transition-state theory on optB88-vdW//r²SCAN+rVV10 run on non-crystalline HfO₂ with 6.7 surface OH groups per square nanometer, reaction O-H* + HfCp2Cl2 → O-Hf(C5H5)Cl2* + CpH (HfCp2Cl2 = dichlorobis(cyclopentadienyl)hafnium) at a full inhibitor layer of aniline (bound by aniline + OH* → C6H6N* + H2O; 4.2 per nm²), less one molecule per cell,, 1.19 nm² supercell, gas pressure 10 Pa (remark: not checked against measurements; from a constrained structure, not a true saddle; one patch of a glass that a learned potential made; other bonds change too; with estimated vibrations) finished: base-10 logarithm of the per-site net rate in s⁻¹ at 150 °C, assuming no competing reactions = -18.3, base-10 logarithm of the per-site net rate in s⁻¹ at 250 °C, assuming no competing reactions = -15.2, base-10 logarithm of the per-site net rate in s⁻¹ at 350 °C, assuming no competing reactions = -13.1
ωB97M-V//ωB97X-D3(BJ) run on the reactant complex of the gas-phase reaction MoOF4 + cyclo[OSiH2OSiH2OSiH2] → MoO(OSiH2OSiH2OSiH2F)F3, singlet; second reactant: a molecular model of a siloxane ring of three Si; surface modeled: silica (remark: not checked against measurements) finished: ΔH_298 with respect to the isolated reactants = -55.8 kJ mol⁻¹
HSE06 on r²SCAN geometries run on a-In–Ga–Zn–O with cation ratio In:Ga:Zn = 1:4:1, O atom (neighbours Ga at 1.82 Å (which has 3 O), Zn at 1.94 Å (4 O), In at 2.14 Å (6 O); 2.84 Å from the defect) at an O vacancy (charge +1; the missing O was bonded to 3 Ga; nearest metals Ga at 1.7 Å, Ga at 2.0 Å, Ga at 2.1 Å, Ga at 2.8 Å and Ga at 3.4 Å) (remark: a learned potential made the glass; this form is never the stable one in HSE06) finished: spin-up minus spin-down s-electron count in the atomic PAW sphere = 0.006 electrons, atomic p spin population (PAW sphere) = 0.047 electrons
B2GP-PLYP-D3(BJ)//ωB97X-D3(BJ) run on Ti(OH)₂ + Cl⁺ + 2e⁻ channel in the electron ionization of gas-phase TiCl(OH)₂ (remark: not checked against measurements) finished: thermochemical threshold at 0 K = 17.71 eV
rev-vdW-DF2 run on adlayer of IrCp on Ir(111), 1.03 nm² surface supercell (remark: not checked against measurements; a forced packing, past saturation) finished: integral formation energy per adsorbate at 4.8 nm⁻², Ir(s)/CH₄(g)/H₂(g) references = 5.93 eV
a collision-limit estimate on r²SCAN-D4//PBE0-D3(BJ) run on the gas-phase reaction ZrCl(NMe2)3 → ZrCl(NMe2)2 + NMe2 (remark: not checked against measurements) finished: upper limit of log10 k∞ (k∞ in s⁻¹) at 200 °C = -18.8, upper limit of log10 k∞ (k∞ in s⁻¹) at 300 °C = -12.0, upper limit of log10 k∞ (k∞ in s⁻¹) at 400 °C = -7.3
transition-state theory on rev-vdW-DF2//r²SCAN+rVV10 run on methylated amorphous SiO₂ with 2.8 Si-CH₃/nm² and 1.4 OH/nm² (model of SiOCH), reaction O-H* + Ru(C6H6)(chd) → O-Ru(C6H6)(chd·H)* (Ru(C6H6)(chd) = (benzene)(1,3-cyclohexadiene)ruthenium), 1.45 nm² supercell, gas pressure 10 Pa (remark: this method missed its lab check on sticking probabilities; a lower path may exist; one patch of a glass that a learned potential made; the slab may have a lower form) finished: Arrhenius activation energy for reaction from the adsorbed state (250 °C) = 0.96 eV, decadic logarithm of the rate coefficient in s⁻¹ for reaction out of the adsorbed state at 250 °C = 2.4, log10 of the rate constant of the reverse reaction in s⁻¹ at 250 °C = 5.2, log10 of the site-normalized forward reaction rate in s⁻¹ at 250 °C, treating the reaction as irreversible = -6.0
r²SCAN+rVV10//rev-vdW-DF2 run on the reaction CH3CHO* → CH2CHO* + H* on Mo(110) (remark: the same calculation in rev-vdW-DF2 missed its lab check) finished: energy barrier for the surface reaction from the adsorbed initial state = 0.33 eV, ETS relative to the gas-phase reactant = -2.08 eV
LAK with a full core hole on r²SCAN geometries run on glassy InGaZnO₄, O atom (neighbours Ga at 1.83 Å (which has 4 O), Ga at 1.89 Å (4 O), In at 2.16 Å (6 O)), pristine, quenched model 5, 1 eV broadening, energies calibrated against the measured ZnO peak (remark: not checked against measurements; a learned potential made the glass) finished: cross section at the 1st of 3 maxima in the O K-edge NEXAFS spectrum = 0.98 Mb, maximum cross-section σ_max of O K-edge absorption peak 2 of 3 = 0.96 Mb, O K-edge XANES intensity at the top of peak 3 of 3 (as a cross section) = 0.81 Mb
HISS run on elemental silicon, Pd_Si center, M_tot = 1 μ_B at q = +1, M_tot = 0 μ_B at q = 0 (remark: the spin is unsure) finished: total mass-weighted distortion ΔQ (+1/0) = 2.79 amu^½ Å, largest atomic displacement between the +1 and 0 charge states = 0.18 Å
r²SCAN+rVV10//rev-vdW-DF2 run on the reaction SiClCH3* → SiCH3* + Cl* on Si-terminated tetragonal MoSi2(112) (remark: the same calculation in rev-vdW-DF2 missed its lab check) finished: energy barrier for the surface reaction from the adsorbed initial state = 0.37 eV
GGA-PBEsol run on diffusion of the Si self-interstitial along the (113) twin boundary in C54 TiSi2, with a the shortest axis and c the longest (remark: not checked against measurements; may depend on the cell's width) finished: Em along [11̄0] = 0.44 eV, migration activation energy in-plane, at right angles to [11̄0] = 0.44 eV, minimum migration barrier over directions, relative to the bulk value = 0.35 eV, migration barrier in the easiest direction minus the bulk's, plus the segregation energy = -1.52 eV
rev-vdW-DF2 run on cyclo[C(C)CCHC(CC)CHCH] adsorbed on Ru(0001) precovered with 9.8 O per nm², 1.02 nm² cell (remark: the layer rearranges into a higher form than its reference, and a lower one may exist) finished: adsorbate net charge from Bader charge analysis = -0.97 e, ΔWF on adsorption = -1.14 eV, harmonic ν_max of the adsorbate = 3106 cm^-1
r²SCAN run on amorphous In-Ga mixed oxide with a molar In-to-Ga ratio of 1:5, O vacancy holding one H (charge 0; as H on metal; the missing O was bonded to 1 In and 3 Ga; nearest metals Ga at 1.9 Å, Ga at 2.1 Å, In at 2.3 Å, Ga at 2.3 Å and In at 3.5 Å) (remark: not checked against measurements; a learned potential made the glass; it may ionize in a larger cell; this form is never the stable one in HSE06) finished: overall ESR hyperfine broadening from In, Ga and H nuclei (standard deviation σ) = 131.3 mT, standard deviation of the complete electron paramagnetic resonance line shape from hyperfine coupling to all indium, gallium and hydrogen nuclei but the single largest contributor = 13.6 mT, spin participation ratio (as a fraction of a cell of about 180 atoms) = 0.027
r²SCAN-D4//ωB97X-D3(BJ) run on NH₂⁻ formation from ScBr₂(NH₂) by gas-phase DEA with loss of neutral ScBr₂ (remark: not checked against measurements) finished: thermochemical threshold at 0 K = 3.75 eV
ωB97M-V//r²SCAN+rVV10 run on amorphous Si₃N₄ surface with 4.3 NH₂ nm⁻² and 4.3 NH nm⁻², tricarbonyl(cycloheptatriene)molybdenum adsorbed, 1.16 nm² surface unit cell (remark: not checked against measurements; one patch of a glass that a learned potential made; the slab has a lower form) finished: non-dissociative adsorption energy (negative if bound) = -0.96 eV
r²SCAN+rVV10 run on clean Si(001)-2x1, one Ge in the nearest non-bonded like site of the top layer, reaction PH3(g) → PH2* + H* (dissociative adsorption) at the two atoms of one dimer (bare Si and bare Si), surface cell area 2.36 nm² finished: P-Si bond length of the newly formed bond in the product = 2.27 Å, H-Si bond length of the newly formed bond in the product = 1.49 Å
rev-vdW-DF2 run on reaction TiCpN* → Ti(Cp)* + N* on N/Ti-terminated TiN(100) finished: Ti-N separation at the saddle point for the dissociating bond = 3.39 Å, ν_imag of the transition state (magnitude, slab frozen) = 105 cm^-1, net QTAIM charge on the adsorbate in the transition state = -0.23 e, ΔE_ZPE‡ for the forward reaction = -0.04 eV
r²SCAN run on a-In–Ga–Zn–O with cation ratio In:Ga:Zn = 1:2:1, O atom (bonded to 1 In and 2 Ga; 3.59 Å from the defect) at an O vacancy holding one H (charge +1; as H on metal; the missing O was bonded to 1 Ga and 3 Zn; nearest metals Zn at 1.7 Å, Zn at 1.9 Å, Zn at 2.1 Å, Ga at 2.7 Å and In at 3.5 Å) (remark: such values missed their lab check; a learned potential made the glass) finished: ¹⁷O QCC (C_Q) = 5.21 MHz, quadrupole asymmetry parameter η = 0.45
PBEsol + Kubo-Greenwood run on tetragonal ditungsten nitride (space group I4₁/amd), random distribution of Si on the W sublattice, c = 12.0/100 per lattice site, or 18% relative to W sites only, static ions, directional average (remark: not checked against measurements; many defects may have changed form on relaxing; not fully relaxed) finished: residual resistivity ρ0 = 163 μΩ-cm, residual resistivity per unit defect concentration = 14 μΩ cm per % of sites
r²SCAN+rVV10 run on (314̄0)-oriented 180° domain wall in InN with the wurtzite structure, IDB*, kink density 1 per 3.5 cells, wall displacement via kink migration, εxx = εyy = +4% with z along the polar axis (remark: this method missed its lab check; one structure has almost no gap) finished: wall-normal expansion = 6 pm
HSE06+rVV10 on r²SCAN+rVV10 geometries run on Hf adatom on free-standing 1H-MoSe₂ monolayer with a MoSe_3 vacancy cut from the upper face, one Mo removed with three of its Se neighbours, at the site where it settles coming from above, 77 atoms per repeat unit of the sheet finished: highest occupied level relative to vacuum on the atom side = -5.77 eV, lowest unoccupied level relative to vacuum on the atom side = -4.99 eV
detailed balance with unit sticking on r²SCAN+rVV10//rev-vdW-DF2 run on O₂(ads) on Cu(111) (remark: the same calculation in rev-vdW-DF2 missed its lab check on binding energies) finished: log10 k_des (s⁻¹) at 200 °C = 4.5, log10 k_des (s⁻¹) at 300 °C = 6.6, log10 k_des (s⁻¹) at 400 °C = 8.0
r²SCAN run on amorphous In-Ga oxide (In:Ga = 1:2), O atom (bonded to 1 In and 2 Ga; 2.88 Å from the defect) at an O vacancy holding one H (charge +1; as H on metal; the missing O was bonded to 2 In and 2 Ga; nearest metals Ga at 1.8 Å, Ga at 2.2 Å, In at 2.3 Å, In at 2.7 Å and Ga at 3.5 Å) (remark: such values missed their lab check; a learned potential made the glass; includes a lasting rearrangement of the glass) finished: ¹⁷O QCC (C_Q) = 5.37 MHz, quadrupole asymmetry parameter η = 0.31